| Formula | Case | Theory | Remark | Result |
|---|---|---|---|---|
| oxygen interstitial (O_i) in the vicinity of the SiO2–4H-SiC(11-20) interface | 3.5 Å into amorphous SiO2 from interface 1, bonded to 1 O + 1 Si at charge +1 and to 2 Si at charge -2 | r²SCAN | one site in one model; the defect moves or rebonds away from this site; not converged with the cell's size; its depth differs with its charge; the same calculation in HSE06 missed its lab check | effective correlation energy U_eff at charge state -1 -1.03 eV |
| interstitial O near the interface of amorphous SiO2 on amorphous InGaZnO4 (model 2) | 4.0 Å into the amorphous InGaZnO4 from interface 2, bonded to 2 In + 1 Zn at charge +1, bonded to 2 In + 1 Zn at charge -2 | HSE | one site in one model; the defect moves or rebonds away from this site; not converged with the cell's size; its depth differs with its charge; this method missed its lab check | effective correlation energy U_eff at charge state 0 1.08 eV; effective correlation energy U_eff at charge state -1 -0.79 eV |
| near-interface Si vacancy in SiO2/Si0.75Ge0.25(110) with the Si0.75Ge0.25 strained to match Si | distance into Si0.75Ge0.25 from interface 2: 6.5 Å, first coordination shell of 2 Ge and 2 Si | HISS | one site in one model; a nearby site is lower; a lower state of another sort isn't counted; the same calculation in HSE06 missed its lab check | effective correlation energy U_eff at charge state -1 0.48 eV |
| V_Ga near the interface of SiO2 on the polar faces of GaN | 0.6 Å into the GaN from interface 1 (Ga-face (0001) GaN against SiO2), site bonded to 3 N + 1 O | TASK | one site in one model; includes a wider rearrangement of the stack; the carrier is trapped on other atoms nearby; the same calculation in HSE06 missed its lab check | effective correlation energy U_eff at charge state +1 2.67 eV |